With r²SCAN, we obtain for Dy3GaO6 in Cmc21, #36 (T/K = 600) a κL ∥ a (within one 100 nm grain) of 2.2 W/(m K), a lattice thermal conductivity along the b axis within a single 100 nm grain of 2.0 W/(m K) and a phonon thermal conductivity in the c direction inside one 100 nm grain of 2.7 W/(m K).